{"compound": "reaction Ti(C2H5)CpCl2* → TiCpCl2* + C2H5* on Al-terminated Al3Ti(110)", "method": "rev-vdW-DF2", "remark": "this method missed its lab check; a bond is so stretched that an adsorbate may be little more than its pieces; no saddle was found on the path", "E_max(proposed path) − E(adsorbed reactant) [eV]": 0.41}
{"compound": "a-InGaZnO (In:Ga:Zn = 2:3:1)", "system": "Ga atom (neighbours O at 1.83, 1.91, 1.92 and 1.99 Å; H at 1.76 Å; nearest metal Ga at 2.93 Å; 1.76 Å from the defect) at an O vacancy holding one H (charge -1; as H on metal; the missing O was bonded to 1 In, 2 Ga and 1 Zn; nearest metals Zn at 1.6 Å, Ga at 2.0 Å, Ga at 2.1 Å, In at 2.5 Å and Ga at 2.9 Å)", "method": "r²SCAN ΔSCF", "remark": "not checked against measurements; a learned potential made the glass; it may ionize in a larger cell; metals trap two of the electrons, and in HSE06 such forms are almost never as stable as charge +1; without the cell's charged background, about 0.2 eV higher per unit of positive charge", "XPS chemical shift ΔEb of the Ga 2p level relative to its mean in the defect-free film [eV]": -0.38}